Calculated properties

RPBE predicts that Ge on Au's site in Au (Fm-3m) (remark: the same calculation in PBEsol missed its lab check) has an isotropic principal value of the elastic dipole (positive if it expands the crystal) of 0.7 eV.
PW6B95-D3(BJ)//ωB97X-D3(BJ) predicts that the gas-phase ligand exchange SnCl2 + AlH3 → SnHCl + AlH2Cl (remark: not checked against measurements) has a reaction enthalpy at 298 K of -11.0 kJ/mol.
r2SCAN predicts that interstitial hydrogen near the Si₃N₄/Si(001) heterointerface (d = 0.5 Å into Si from interface 1, N-bonded (1) for q = +1, Si-bonded (1) for q = -1) (remark: one site in one model; shallow levels aren't counted; its depth differs with its charge) has a stable charge with the Fermi level at the VBM of Si of 1 e and a stable charge with the Fermi level at the CBM of Si of -1 e.
HSE06 gives the point defect F(O) in HZO (P2₁, no. 4) (ordered alloy structure, 2a position with a local environment of 2 Zr, 1 Hf and 1 O at distances averaging 2.21 Å, each μ fixed at its elemental reference value) (remark: not checked against measurements) a formation energy with Fermi level in mid gap of -0.96 eV, a most stable charge with Fermi level in mid gap of 1 e, a formation energy with Fermi level at valence band top (charge +1) of -3.84 eV, a formation energy with Fermi level at valence band top (charge 0) of 1.43 eV and a formation energy with Fermi level at valence band top (charge -1) of 6.83 eV.
r²SCAN+rVV10 gives benzotriazole adsorbed on Si(100)-(2×1), with one H on each dimer atom (0.85 intact molecules per nm²) a net Bader charge on the adsorbate of 0.00 e and a vacuum level shift on adsorption of 0.00 eV.
r²SCAN+rVV10 predicts that the etch step (*O)3GeF + H2O(g) → (*O)2GeF(OH) + *OH (H2O breaking the Ge-O back bond; Ge in place of the reacting Si atom) on α-cristobalite SiO2(101) with 4.9 single silanols per nm² (1.63 nm² cell) has a highest occupied level of the slab (before the step, relative to vacuum) of -8.28 eV, a lowest unoccupied level of the slab (before the step, relative to vacuum) of -1.99 eV and a change in the cell's outward dipole (at the transition state, from the surface before the step) of 0.13 e Å.
HISS gives Ag on Ga's site in InGaZnO4 (P2/m) (with its cations ordered, net spin 1 μB at charge -1 and 0 μB at charge -2) (remark: such values missed their lab check) a vertical photoionization energy (electron release from charge -2) of 2.27 eV and a vertical emission energy if radiative (hole capture at charge -2) of 1.77 eV.
rev-vdW-DF2 gives the dissociation step *Mo(CO)₂(NO) → *Mo(CO)(NO) + *CO on the (111) facet of Mo (remark: this method missed its lab check; further bonds break past the saddle) an activation barrier from the adsorbed reactant of 0.06 eV.